## tetragonal CrRh(110) slab (space group No. 123), thickness t = 5.5 Å
DFT-LDA results
mean density of states in a window of roughly ±0.2 eV centred on EF: 1.769 states/eV per atom
spin polarisation near the Fermi level: 31.96 %
maximum spin magnetic moment on a single atom: 2.790 Bohr magnetons

## orthorhombic FeZn2(110) slab (space group No. 63), thickness t = 10.2 Å
DFT (PBEsol) results
mean density of states in a window of roughly ±0.2 eV centred on EF: 0.471 states/eV per atom
maximum spin magnetic moment on a single atom: 2.413 Bohr magnetons